Calculated properties

- cubic LiRuIn2 (Fm-3m): DFT-r2SCAN DOS within ~0.2 eV of E_F 0.472 states/eV per atom, Fermi velocity averaged over the Fermi surface 6.762 10⁵ m/s
- trigonal Cu2Al3 (10-10) (P-3m1), 14.4 Å thick film: DFT-PBE (remark: doubtful: the k-mesh, or the interpolation on it, may be too coarse) DOS within ~0.2 eV of E_F 0.330 states/eV per atom
- D019 Ti3In (P63/mmc): revPBE (remark: doubtful) DOS within ~0.2 eV of E_F 0.819 states/eV per atom
- NbSn2S4Se2 (Cm), sheet, 1 layer: DFT (LDA) DOS within ~0.2 eV of E_F 0.205 states/eV per atom
- TaN (P-6m2): LDA (VWN) DOS within ~0.2 eV of E_F 0.040 states/eV per atom
- tetragonal YNi2Si2 (100) (I4/mmm), 7.9 Å thick film: DFT-PBEsol DOS within ~0.2 eV of E_F 0.664 states/eV per atom
- trigonal tin monophosphide (P-3m1): DFT-PBE DOS within ~0.2 eV of E_F 0.167 states/eV per atom, Fermi velocity averaged over the Fermi surface 4.570 10⁵ m/s
- full-Heusler MnNi2Al (110), 8.1 Å thick film: DFT-PBEsol DOS within ~0.2 eV of E_F 0.646 states/eV per atom, spin polarisation near the Fermi level -19.33 %, largest local magnetic moment (spin contribution) 3.594 μ_B
- rutile MoO2 (P42/mnm): DFT-PBE DOS within ~0.2 eV of E_F 0.307 states/eV per atom, spin polarisation near the Fermi level 66.75 %, largest local magnetic moment (spin contribution) 1.810 μ_B
- β-LiPb (110), 12.4 Å thick film: PBE+D3 (remark: doubtful: the k-mesh, or the interpolation on it, may be too coarse) DOS within ~0.2 eV of E_F 0.277 states/eV per atom
- TiGeSi (C2/c), (001) surface, 10.8 Å film: DFT (LDA) DOS within ~0.2 eV of E_F 0.643 states/eV per atom
- CaF2-type nickel disilicide: DFT-PBE DOS within ~0.2 eV of E_F 0.292 states/eV per atom, Fermi velocity averaged over the Fermi surface 6.634 10⁵ m/s
- FeB-type TiSi (Pnma), (010) surface, 7.2 Å film: DFT (LDA) DOS within ~0.2 eV of E_F 0.672 states/eV per atom
- TiSnSe4 (P2/m), sheet, 4 layers: DFT-PBE DOS within ~0.2 eV of E_F 0.275 states/eV per atom
- CuPt-ordered GaAs0.5Sb0.5 (R3m): DFT-PBE (remark: doubtful) DOS within ~0.2 eV of E_F 0.022 states/eV per atom
- monoclinic WMo6 (100) (C2/m), 9.0 Å thick film: DFT-PBE DOS within ~0.2 eV of E_F 0.823 states/eV per atom
- B20 manganese monosilicide (001), 4.4 Å thick film: PW91 DOS within ~0.2 eV of E_F 0.619 states/eV per atom, spin polarisation near the Fermi level -27.77 %, largest local magnetic moment (spin contribution) 2.593 μ_B
- Nb5Te4 (I4/m): DFT-PBE DOS within ~0.2 eV of E_F 0.589 states/eV per atom
- RuNiAl2 (P4/mmm), (110) surface, 10.5 Å film: DFT-PBEsol DOS within ~0.2 eV of E_F 0.559 states/eV per atom
- ZrTiN2 (R-3m), (10-10) surface, 4.5 Å film: DFT-PBE DOS within ~0.2 eV of E_F 0.473 states/eV per atom
- FeCo, (110) film, about 8 Å thick, with Al for the outermost Co: DFT-PBE DOS within ~0.2 eV of E_F 0.951 states/eV per atom, spin polarisation near the Fermi level -55.30 %, largest local magnetic moment (spin contribution) 2.513 μ_B
- monoclinic ordered PdGe0.5Si0.5 (001) (P21/m), 18.9 Å thick film: DFT-PBE DOS within ~0.2 eV of E_F 0.364 states/eV per atom
- MgBi, film with its surfaces parallel to the (11-20) planes, roughly 9 Å in thickness, outermost Mg sites occupied by Cd: DFT-PBEsol DOS within ~0.2 eV of E_F 0.300 states/eV per atom
- Pt2Mo-type MoNi2 (Immm): DFT (LDA) DOS within ~0.2 eV of E_F 0.706 states/eV per atom, Fermi velocity averaged over the Fermi surface 3.884 10⁵ m/s